According to rVV10, substitutional Nb on the Ta site in trigonal Pt$_2$TaSe$_6$ (space group No. 164) (substituted fraction x = 1/4) has a substitutional energy of -0.23 eV.

According to DFT-r2SCAN, monoclinic Ti$_4$HfSc$_3$N$_8$ (space group No. 12) has an average distance between Hf and its 6 nearest neighbours of 2.176 Å and an average distance between Ti and its 6 nearest neighbours of 2.168 Å.